L21 TmPd2Sn by PBEsol+SOC => computed band gap 0.00 eV [experimental value: band gap = 0 eV (D0_3 (BiF3 type), a metal, no gap)]
MnCr2O8 (P-3), ultrathin sheet, 2-layer-thick film by HISS => computed band gap 3.43 eV
Ta3V3Rh2 (R32), (10-10) surface plane, thickness t = 8.0 Å by DFT-HSE06 => computed band gap 0.00 eV
MoNiP (P-62m) by DFT-HSE06 => computed band gap 0.00 eV [experimental value: band gap = 0 eV (Fe2P type, a metal, no gap)]
Ta5Ni8 (R-3m) by DFT-r2SCAN => computed band gap 0.00 eV
MnAuZn2 (I-4m2), (100) surface, 8.0 Å film by DFT-r2SCAN => computed band gap 0.00 eV
W2NiB2 (Immm) by DFT-r2SCAN => computed band gap 0.00 eV
VMnFeAl (F-43m) by DFT-PBEsol => computed band gap 0.00 eV
TiGeTe6 (C2/m), ultrathin sheet, 1 layer thick by HSEsol+SOC => computed band gap 0.68 eV
Ca2RuZn6 (P-3m1), (0001) surface plane, thickness t = 11.6 Å by DFT (LDA) => computed band gap 0.00 eV
BeCdSn4Zn2Te8 (P-1) by DFT-r2SCAN => computed band gap 0.00 eV
IrAu8 (I4/mmm), (110) surface, 18.2 Å film by BEEF-vdW => computed band gap 0.00 eV
Hf4ZrC2N3 (I4mm) by HISS => computed band gap 0.00 eV
PbMn2I6 (C2/m) by r2SCAN+D3(BJ) => computed band gap 2.34 eV
rutile HfO2, (001) surface plane, thickness t = 6.4 Å by HSE06@PBE => computed band gap 5.79 eV [experimental value: bulk HfO2 (monoclinic, P21/c): band gap = 5.7 eV]
ordered AlP0.25As0.75 (P3m1) by DFT (LDA) => computed band gap 1.61 eV